Calculated properties

formula & symmetry & case & method & remark & result \\
\hline
Si(100)-(2×1):H with one H per dimer atom & - & etch step (*Si)2(*SiH)SnH + H2O2(g) → (*Si)(*SiH)SnH(OH) + *Si(OH) (H2O2 breaking the Sn-Si back bond; Sn in place of the reacting Si atom), 1.18 nm² cell & r2SCAN+rVV10 & its k-points omit Γ, so the gap may be too wide & highest occupied level of the slab (before the step, relative to vacuum) -5.16 eV; lowest unoccupied level of the slab (before the step, relative to vacuum) -3.50 eV \\
amorphous Ga-Zn oxide (Ga:Zn = 2:1) & - & O atom (bonded to 3 Ga; 3.68 Å from the defect) at interstitial H (charge -1; as a hydroxyl; nearest metals Ga at 2.4 Å, Zn at 2.4 Å, Zn at 2.5 Å, Ga at 3.0 Å and Ga at 3.4 Å) & LAK on r2SCAN geometries & such values missed their lab check; a learned potential made the glass; metals trap two of the electrons; includes a lasting rearrangement of the glass & quadrupole coupling C_Q of ¹⁷O -4.02 MHz \\
α-cristobalite SiO$_{2}$(101) surface with 4.9 single silanol groups/nm² & - & reaction O-GaEt2* + H2O2 → O-GaEt(OOH)* + C2H6 (co-reactant's ligand exchange; following O-H* + GaEt3 → O-GaEt2* + C2H6; the grafted Ga is bonded to one O and one OH of the surface), 1.63 nm² cell & HSE06-D3(BJ)//r2SCAN+rVV10 with a ωB97M-V cluster correction & not checked against measurements & reaction energy (from the separated reactants to the separated products) -0.80 eV; reaction energy (from the separated reactants to the adsorbed products, before desorption) -0.85 eV; desorption energy of the gaseous product 0.04 eV \\
initially bare ZrN(100), after replacing 1.2 N per nm² by 3 Cl each & - & reaction N(surface) + 3 HCl(g) → 3 Cl(surface) + NH3(g), 0.84 nm² cell & r2SCAN+rVV10 & not checked against measurements & mean reaction energy (from zero up to this coverage) -4.92 eV \\
thermal atomic layer deposition of NiAl on the Al-terminated NiAl(100) surface from Ni(iPr-amd)2, followed by Al(CH$_{3}$)$_{2}$Cl and then H$_{2}$ & - & doses: 10 Pa for 2 s then 100 Pa for 10 s then 100 Pa for 10 s, with 5 s purges, iPr-amd: N,N'-diisopropylacetamidinate & a mean-field microkinetic model on RPBE//rev-vdW-DF2 (worse than guessing on published processes) & this model missed its lab check; the model has no sink for the precursor's carbon, so any that stays limits growth; the cycles deposit an excess of the co-reactant's metal, with solid C favoured; the co-reactant alone keeps depositing its own metal & net Al growth per cycle (400 °C) 60 atoms/nm²; net Ni growth per cycle (400 °C) 0.00 atoms/nm² \\
cubic GaAs & - & vacancy–Ga complex (V$_{As}$–Ga$_{As}$), in its lowest form at each charge & DD-r2SCAN & - & lowest principal value of the elastic dipole (positive if it expands the crystal) (charge +1, Fermi level at the valence band top) 6.5 eV; middle principal value of the elastic dipole (positive if it expands the crystal) (charge +1, Fermi level at the valence band top) 11.7 eV; highest principal value of the elastic dipole (positive if it expands the crystal) (charge +1, Fermi level at the valence band top) 12.6 eV \\
amorphous In-Ga oxide (In:Ga = 1:1) & - & O atom (bonded to 1 In and 2 Ga; 3.33 Å from the defect) at an O vacancy (charge 0; the missing O was bonded to 2 In and 1 Ga; nearest metals Ga at 1.6 Å, In at 2.0 Å, In at 2.3 Å, In at 3.6 Å and In at 3.7 Å) & LAK on r2SCAN geometries & such values missed their lab check; a learned potential made the glass & quadrupole coupling C_Q of ¹⁷O 5.56 MHz \\
rhombohedral ZnInGaO$_{4}$ & R3m & substitutional Na impurity at the Zn site, ordered model, charge -1, no free-carrier scattering, 1e20 defects/cm³ & r2SCAN + T-matrix and Boltzmann transport & this method missed its lab check on dopants that give free carriers; the change in the bonds probably reaches beyond the atoms calculated; the real, disordered material conducts heat much less well & mean phonon-defect scattering rate from the mass change alone (1.5 THz) 0.21 ns⁻¹ \\